Calculated properties

trigonal ZnMg2O3 [P-3m1, trigonal], ε = +1.6% along [1-100], all other strain components zero by DFT-PBE -> directionally averaged hole effective mass (harmonic mean) 1.146 m_e, E_strain 2.093 meV atom⁻¹, uniaxial tensile stress (negative in compression) 4.586 GPa